Computed values

At the DFT-r2SCAN level, the (100) surface of Pd3Au13 in Amm2 shows a surface energy of 1.17 J/m².

At the DFT-r2SCAN level, Lu2 O7 Ru2 in Fd-3m, no. 227 shows a computed band gap of 0.12 eV.

According to DFT-r2SCAN, the potassium zinc phosphate (1 0 0) surface in P2₁, no. 4 has an ionization potential of 5.56 eV.

At the DFT-r2SCAN level, Gd3 In1 O6 in Ia-3, no. 206 shows an energy of formation of -3.21 eV per atom.